First-principles data

IrMoTi2Si4 [Pm] by r2SCAN (remark: doubtful: it includes the strain energy of another functional's geometry) -> formation energy per atom -0.53 eV per atom
tetragonal BaTiO3 [P4mm] by PBE -> formation energy per atom -3.07 eV per atom [measured: formation enthalpy -397.6 kcal/mol, or -3.448 eV/atom (298 K)]